First-principles data

Calculations on monoclinic PtSSe (C2/m) ([001] axis strained uniaxially by -0.5%) with PBE+D3(BJ) yield an elastic strain energy of 0.196 meV atom⁻¹ and a longitudinal stress in uniaxial tension (+) or compression (−) of -0.714 GPa.
Calculations on CuC5N3H4S (P21) (+1% biaxial strain in the (001) plane) with PBE+D3(BJ) yield an elastic strain energy of 0.168 meV atom⁻¹ and a mean in-plane stress (negative in compression) of 0.386 GPa.